At the r²SCAN level, GdPdAl [P6̄2m, #189] shows a C13 of 85.72 GPa, a C33 of 142.2 GPa, a C44 of 48.70 GPa, a largest atomic spin magnetic moment of 7.193 μ_B, a VRH Poisson's ratio of 0.336 and a longitudinal sound velocity v_l (polycrystalline) of 4.253 km s⁻¹. At the GGA-PBEsol level, ZrTiNi₂Si₂ [P4̄m2, #115] (on the lattice of ZrTiPt2Si2) shows a C13 of 36.45 GPa, a C33 of 148.7 GPa, a C44 of 63.12 GPa, a VRH Poisson's ratio of 0.177, a longitudinal sound velocity v_l (polycrystalline) of 5.632 km s⁻¹ and a S-wave velocity of the polycrystalline material of 3.527 km s⁻¹.